Simulation summary

Compound	System	Method	Remark	Result
gallium(III) phosphide	Mg_Ga–Mg_Ga center, charge -1, spin 1/2, about C2v symmetry, nucleus: P with 2 Ga at 2.30 to 2.31 Å and 2 Mg at 2.49 to 2.50 Å, with the most spin	HSE06	probably depends on the cell's size	spin density integrated over the atom's Voronoi cell 0.338 electrons; site-projected net spin of s character (PAW sphere) 0.006 electrons; net p-electron spin within the atom's projector augmented-wave sphere 0.195 electrons; d contribution to the site's PAW-sphere spin magnetisation 0.001 electrons
Ta(NtBu)(NEt2)3 adsorbed on Si(100)-(2×1), with one F on each dimer atom	coverage 0.42 per nm², reacted: TaC16H39N4F (with F from the surface, on Si)	r2SCAN+rVV10	not checked against measurements; other products may be lower	energy change on reactive adsorption of the gas-phase molecule (negative if exothermic) -1.51 eV
orthorhombic (Pca2_1) Hf₀.₅Zr₀.₅O₂(001) ferroelectric capacitor with Ti-terminated TiN(111) electrodes at zero bias	8 cation planes thick, ordered alloy, rock-salt TiN strained to fit the film, abrupt single-domain model, polarization counted from cubic fluorite, polarized from bottom to top, with one added O atom between cation planes 6 and 7 from the bottom, one per 79 Å², neutral cell	PBEsol with a finer k-mesh on r2SCAN+rVV10 geometries	not checked against measurements; the film became distorted at an interface	E_f of the added O vs. O₂ at 0 K (uncorrected) -4.34 eV
interfacial O vacancy in the SiO₂/Si(001) model 3	0.1 Å into the amorphous SiO2 from interface 1, total charge 0, reaction: Si-Si + H2O → Si-OH + H-Si	HISS	one path at one site in one model; not checked against measurements	forward reaction barrier 1.89 eV; activation energy for the reverse reaction, E_a,r 2.70 eV; ΔE_rxn -0.81 eV
the gas-phase protolysis InHCl2 + H2 → InH2Cl + HCl	-	CCSD(T)//ωB97X-D3(BJ)	the same calculation in ωB97M-V missed its lab check on activation energies; its basis overbinds saddles with such heavy atoms, so the barrier is probably too low	ΔH‡ (298 K, singlet path, vs. separated reactants) 128.8 kJ/mol
the gas-phase reaction C6H5NH2 + SiCl(OSiH3)3 → HCl + Si(OSiH3)3(NHC6H5)	second reactant: a molecular model of a chloride; surface modeled: silica	transition-state theory with Eckart tunneling on ωB97M-V//ωB97X-D3(BJ)	not checked against measurements	base-10 logarithm of the limiting high-pressure rate constant k_∞ in cm³ molecule⁻¹ s⁻¹ at 100 °C -23.1; base-10 logarithm of the limiting high-pressure rate constant k_∞ in cm³ molecule⁻¹ s⁻¹ at 200 °C -21.9; base-10 logarithm of the limiting high-pressure rate constant k_∞ in cm³ molecule⁻¹ s⁻¹ at 300 °C -21.0; base-10 logarithm of the limiting high-pressure rate constant k_∞ in cm³ molecule⁻¹ s⁻¹ at 400 °C -20.4
sapphire (aluminium oxide)	Cuᵢ–Ca_Al center, charge -1, spin 1/2, about C3 symmetry, nucleus: O with 4 Al at 1.83 to 2.02 Å, 4.82 Å from the atom with the most spin, mean of 3 alike	PBEsol on HSE06 geometries	this charge is never the stable one	a_iso(¹⁷O) -12.3 MHz; uniaxial hyperfine constant b of the oxygen-17 nucleus (A∥ = a + 2b) -0.26 MHz; ¹⁷O C_Q 1.98 MHz; spin density integrated over the atom's Voronoi cell 0.003 electrons
α-cristobalite SiO₂(101) surface with 4.9 single silanol groups/nm²	reaction O-NbF4* + H2O → O-NbF3(OH)* + HF (co-reactant's ligand exchange; following O-H* + NbF5 → O-NbF4* + HF; the grafted Nb is bonded to one O and one OH of the surface), cell area 1.63 nm²	r2SCAN+rVV10	charges from the smooth valence density	net charge on the reacting Nb atom from Bader analysis of the transition state 3.03 e; net charge on the reacting F atom from Bader analysis of the transition state -0.77 e
a-InGaO (In:Ga = 1:1)	O atom (bonded to 1 In and 3 Ga; 2.91 Å from the defect) at interstitial H (charge -1; as a hydroxyl; nearest metals Ga at 2.3 Å, In at 2.6 Å, In at 2.7 Å, Ga at 2.7 Å and Ga at 2.7 Å)	r2SCAN	such values missed their lab check; a learned potential made the glass; metals trap two of the electrons, and in HSE06 such forms are almost never as stable as charge +1; includes a lasting rearrangement of the glass	C_Q (e²qQ/h) of ¹⁷O 2.55 MHz; asymmetry parameter of the nuclear quadrupole interaction 0.86
the gas-phase protolysis IrF5I + HI → IrF4I2 + HF	-	ωB97M-V//ωB97X-D3(BJ)	this method missed its lab check on transition metals' reaction enthalpies; a species has a lower, rearranged form; strong spin-orbit coupling is left out	reaction enthalpy ΔH_r (298 K) -95.8 kJ/mol; Gibbs free energy change for the reaction at 100 °C and 1 bar -93.9 kJ/mol; Gibbs free energy change for the reaction at 200 °C and 1 bar -92.6 kJ/mol; Gibbs free energy change for the reaction at 300 °C and 1 bar -91.3 kJ/mol; Gibbs free energy change for the reaction at 400 °C and 1 bar -89.8 kJ/mol
clean h-La₂O₃(0001) surface	ordered monolayer of the amine C4H11N (R-NH2 → RNH2*, R = butyl), 2.99 molecules per square nanometre, with 2 in the computational cell	r2SCAN+rVV10 on rev-vdW-DF2 geometries	not checked against measurements	ΔE_rxn per molecule (vs uncoated surface + gas, negative if favourable) -1.06 eV
a-InZnO (In:Zn = 1:5)	Zn atom (bonded to 4 O; 3.65 Å from the defect) at an O vacancy holding one H (charge -1; as H on metal; the missing O was bonded to 2 In and 2 Zn; nearest metals Zn at 1.8 Å, In at 2.3 Å, In at 2.4 Å, Zn at 2.7 Å and Zn at 3.6 Å)	HSE06 on r2SCAN geometries	such values missed their lab check; a learned potential made the glass; it may ionize in a larger cell; metals trap two of the electrons, and in HSE06 such forms are almost never as stable as charge +1	C_Q (e²qQ/h) of ⁶⁷Zn -14.9 MHz
aluminum nitride	Li_Al–Hf_Al center, charge +1, spin 1, about Cs symmetry, nucleus: N with 2 Al at 1.85 Å, 1 Li at 1.98 Å and 1 Hf at 1.99 Å, 3.22 Å from the atom with the most spin	r2SCAN on HSE06 geometries	in a test radical the isotropic part was over 25% off the all-electron value	¹⁴N isotropic hyperfine coupling constant 4.12 MHz; dipolar hyperfine coupling T of ¹⁴N (A∥ = A_iso + 2T) 1.70 MHz
amorphous In-Ga oxide (In:Ga = 1:5)	O atom (bonded to 1 In and 2 Ga at 1.81 to 2.15 Å), defect-free, quenched sample 6	r2SCAN	such values missed their lab check; a learned potential made the glass	C_Q (e²qQ/h) of ¹⁷O 4.32 MHz; asymmetry parameter of the nuclear quadrupole interaction 0.70
gaseous GaCl2(NiPr2)	name: dichloro(diisopropylamido)gallium	ωB97M-V without VV10//ωB97X-D3(BJ)	-	electric dipole moment 3.19 D
a-GaZnO (Ga:Zn = 5:1)	O atom (neighbours Ga at 1.77 Å (which has 4 O), Ga at 1.79 Å (4 O)), defect-free, melt-quenched sample 2, broadened by 1 eV, energy scale aligned to the experimental peak of ZnO	LAK with a full core hole on r2SCAN geometries	such values missed their lab check; a learned potential made the glass	X-ray absorption onset E_onset at the O K edge (0.25 Mb criterion) 531.62 eV; normalized first moment of the O K-edge XAS spectrum over 528–548 eV 538.28 eV; energy of the 1st of 3 peaks in the oxygen K-edge X-ray absorption spectrum 533.9 eV; O K-edge XAS peak position (peak 2 of 3) 536.4 eV; oxygen K-edge NEXAFS peak position (3rd peak out of 3) 542.1 eV